Calculated properties

Within HSE06, the V_C[0] defect (site 1 of 2) in trigonal Zr8In2C3N3 in P-3m1, #164 (48-atom cell) is found to have a density of states within about 0.4 eV of the Fermi energy of 0.265 states/eV per atom. The (010) surface of Cu2HgGeSSe3 in Cm (4.0 Å film) was studied in GGA-PBEsol, where its valence band maximum below the vacuum level equals 5.63 eV. Within GGA-PBEsol, orthorhombic InGa5Al2P2As6 in Fmm2, #42 is found to have an effective mass of electrons of 0.06 m_e. Within OFR2, the Pb_Bi defect (site 1 of 2) in rhombohedral barium bismuth oxide in R-3, #148 (1 in 6) (remark: doubtful: it includes the strain energy of another functional's geometry) is found to have a ΔE_sub of 0.40 eV. α-LiAlSi2O6(001) (4.9 Å film) was studied in SevenNet-l3i5 (machine-learned potential), where its surface energy per unit area equals 1.37 J/m^2. trigonal hafnium zirconium titanium nitride Hf3Zr4TiN8 in P3m1, #156 was studied in OFR2, where its density of states within about 0.4 eV of the Fermi energy equals 0.279 states/eV per atom. Within HSE06, the (110) surface of Zr5Fe4Rh in P4/mmm (6.7 Å film) (remark: doubtful: it includes the strain energy of another functional's geometry) is found to have a surface energy per unit area of 1.60 J/m^2. Within rVV10, rhombohedral Cu2TeBr6 in R-3, #148 is found to have a stiffness matrix element C33 of 25.91 GPa, a stiffness matrix element C44 of 5.28 GPa and a polycrystalline Poisson's ratio ν (Hill average) of 0.326. cubic silver astatide(110) in F-43m, #216 (14.1 Å film) was studied in HISS (remark: doubtful: the cells may differ in a second way, such as a distortion that only some of them made, so their differences needn't come from the stated change), where its valence band maximum below the vacuum level equals 6.50 eV. Within HSE06, the (100) surface of Co3PtNi2 in C2/m (11.4 Å film) is found to have a WF of 4.08 eV. Within r²SCAN, Lu3NiGa2InGe2 in Amm2 is found to have a formation energy of -0.59 eV per atom. The V_C[0] defect in hexagonal Ti4GeC2P in P-6m2, #187 (32-atom cell) was studied in GGA-PBEsol, where its density of states within about 0.4 eV of the Fermi energy equals 0.472 states/eV per atom. monoclinic manganese iron aluminum boride MnFeAlB2 in C2/m, #12 was studied in r²SCAN, where its total magnetic moment per atom equals 0.48 μ_B/atom. rhombohedral barium lead iodide BaPbI in R-3m, #166 was studied in SevenNet-l3i5+D3(BJ) (machine-learned potential), where its min. optical phonon freq. at Γ (imag. as negative) equals 25.96 cm^-1. Within vdW-DF-cx, a neutral V vacancy (next to 4 C and 2 N) in Hf2V2C3N in Pmmm (32-atom cell, from the pure elements) (remark: doubtful: it includes the strain energy of another functional's geometry) is found to have an energy of formation of 3.87 eV. Within BEEF-vdW, a neutral Ni vacancy (site 2 of 3) in Fe4RhNi3 in Pmma (32-atom cell) is found to have a density of states within about 0.4 eV of the Fermi energy of 0.970 states/eV per atom, a spin polarisation near the Fermi level of -54.51 %, a net spin magnetization integrated over the cell of 54.04 μ_B and a largest local magnetic moment (spin contribution) of 2.835 μ_B. The Sr_Ca defect (site 2 of 2) in two-layer pseudowollastonite (monocalcium silicate) (1 in 6) was studied in HSE06, where its calculated widest gap in the density of states around E_F equals 6.491 eV and its calculated HOMO-LUMO gap equals 6.491 eV. The Sn_S defect in 2H-tantalum(IV) sulfide in P6_3/mmc, #194 (1 in 16) was studied in HISS (remark: doubtful: the average over energy may be far from the value at the Fermi level itself, and can even change the other way), where its density of states within about 0.4 eV of the Fermi energy equals 0.319 states/eV per atom. The Ir_Rh[0] defect in tetragonal barium iridium rhodium phosphide BaIrRhP2 in I-4m2, #119 (25-atom cell, from the pure elements) was studied in PET-MAD-S 1.6 (machine-learned potential), where its energy of formation equals 0.34 eV. Within LDA, the Pb_Ca defect (site 2 of 2) in monoclinic tricalcium divanadate in C2/m, #12 (1 in 12) (remark: doubtful: it includes the strain energy of another functional's geometry) is found to have a ΔE_sub of 4.71 eV. The Br_Cl defect (3-fold site) in rhombohedral sodium manganese chloride Na2Mn3Cl8 in R-3m, #166 (1 in 16) was studied in LDA, where its net spin magnetization integrated over the cell equals 30 μ_B and its largest local magnetic moment (spin contribution) equals 4.306 μ_B. A neutral Li interstitial in Ge2VF8 in C2/m (33-atom cell) was studied in rVV10, where its net spin magnetization integrated over the cell equals 4 μ_B and its largest local magnetic moment (spin contribution) equals 1.192 μ_B. A neutral Fe vacancy in FePt3 in P63/mmc (24-atom cell, Pt-rich) was studied in PET-OMat-S (machine-learned potential), where its energy of formation equals 0.71 eV. tetragonal cadmium mercury selenide CdHg4Se5 in I-4, #82 was studied in r²SCAN, where its formation energy equals -0.34 eV per atom. Within GGA-PBEsol, tetragonal zirconium iron nickel silicide ZrFeNiSi2(100) in I-4m2, #119 (3.7 Å film) is found to have a density of states within about 0.2 eV of the Fermi energy of 0.622 states/eV per atom. The Te_Se[0] defect (next to 3 Mo) in a sheet of WMo2Se3Te3 (27-atom cell) was studied in r2SCAN+rVV10 (remark: doubtful), where its valence band maximum below the vacuum level equals 5.06 eV. R-niobia(010) (5.7 Å film) was studied in r²SCAN, where its electron affinity equals 3.75 eV. When Nb2O5 (phase not stated) is measured, the electron affinity is 4.25 eV (from conduction band minimum versus vacuum). The In_Zn defect (site 3 of 6) in trigonal Mg2Zn6S7Se in P3m1, #156 (1 in 18) was studied in r2SCAN+D3(BJ)-ATM (remark: doubtful: the moment doesn't fit the electron count, so bands are partly filled on this k-mesh), where its net spin magnetization integrated over the cell equals 0.875 μ_B and its largest local magnetic moment (spin contribution) equals 0.207 μ_B. Within LDA, tetragonal tantalum tungsten silicide TaWSi4(110) in P4/mmm, #123 (9.1 Å film) is found to have a WF of 4.73 eV. orthorhombic MgCu2SiS2Se2 in Fmm2, #42 was studied in PBEsol+D3(BJ), where its reciprocal of the direction-averaged inverse hole effective mass equals 0.474 m_e. marcasite-type nickel diselenide(100) (9.7 Å film) was studied in LDA, where its density of states within about 0.2 eV of the Fermi energy equals 0.804 states/eV per atom. orthorhombic intermetallic Mn4Pd3Ni in Fmmm, #69 was studied in HSE06, where its total magnetic moment per atom equals 2.33 μ_B/atom.